1. LuNbO4(010) grown on SrIn2P2(0001): r²SCAN+rVV10 with HSE06 band edges valence band offset Ev(LuNbO4) − Ev(SrIn2P2) -4.03 eV, conduction band offset Ec(LuNbO4) − Ec(SrIn2P2) 0.18 eV
2. cubic CdSe(100) grown on ZnSnSb2(100), lattice match 3: HSE (remark: not checked against measurements) valence band offset Ev(CdSe) − Ev(ZnSnSb2) -1.20 eV, conduction band offset Ec(CdSe) − Ec(ZnSnSb2) -0.17 eV
3. cubic SrZrO3(110) grown on GaAs(110): r²SCAN+rVV10 with HSE06 band edges valence band offset Ev(SrZrO3) − Ev(GaAs) -3.16 eV, conduction band offset Ec(SrZrO3) − Ec(GaAs) 0.38 eV
4. TiO2(110) (P4_2/mnm) grown on SrGa2Te4(010): r²SCAN+rVV10 with HSE06 band edges valence band offset Ev(TiO2) − Ev(SrGa2Te4) -2.97 eV, conduction band offset Ec(TiO2) − Ec(SrGa2Te4) -0.44 eV
5. junction between InAs1−xSbx (x = 0.4375) and InAs on InP0.4375Sb0.5625(001): HSE06 + spin-orbit coupling (remark: a layer has next to no gap) conduction band offset Ec(InAs) − Ec(InAs0.5625Sb0.4375) -0.207 eV, valence band offset Ev(InAs0.5625Sb0.4375) − Ev(InAs) 0.216 eV, theoretical band gap of InAs0.5625Sb0.4375 0.030 eV, theoretical band gap of InAs 0.039 eV
6. film of a-Hf0.6Ta0.4O1.34N0.57 on Si: dielectric-dependent PBE0 (remark: a learned potential made the glass; this method failed its lab check) theoretical band-gap energy of the gate insulator 4.108 eV
7. crystalline TiVN2 deposited on a-ZrO2, with 7 interfacial O atoms per nm²: r²SCAN with HSE06 band edges (remark: a learned potential made the glass; doubtful) p-SBH 3.97 eV
8. Sn(100) on top of quartz-structured SiO2(0001): r²SCAN+rVV10 (remark: this method failed a lab check: a work of adhesion's change between two substrates) ideal work of separation 0.26 J m⁻², effective work of adhesion min(W_sep, 2γ_metal) 0.26 J m⁻², Young contact angle θY 124 ° [expt.: Sn on SiO2: work of adhesion 0.253 J/m² (505 K, liquid metal, in ultrahigh vacuum, sessile drop)]
9. film of NiMnSb(111) on ZrTe5(010): r²SCAN+rVV10 ideal work of separation 1.50 J m⁻², shortest film–substrate distance 2.50 Å, work function of NiMnSb minus that of ZrTe5 -0.40 eV
10. Ir(001) on top of α-silicon nitride-structured Si3N4(0001): r²SCAN+rVV10 (remark: this method failed its lab check) ideal work of separation 2.87 J m⁻², effective work of adhesion min(W_sep, 2γ_metal) 2.87 J m⁻², Young contact angle θY 101 °
11. ScNi2(100)/CaSb2O6(10-12) contact: r²SCAN+rVV10 with HSE06 band edges (remark: this method failed a lab check: a barrier's change between two metals on one substrate) n-SBH 0.07 eV, p-SBH 4.74 eV
12. junction between BaxPb1−xTiO3 (x = 0.5) and LaAlxSc1−xO3 (x = 0.25) on LaAl0.25Sc0.75O3(001): a dielectric-dependent hybrid + spin-orbit coupling (remark: this method failed a lab check: barrier for electrons) conduction band offset Ec(LaAl0.25Sc0.75O3) − Ec(Ba0.5Pb0.5TiO3) 2.867 eV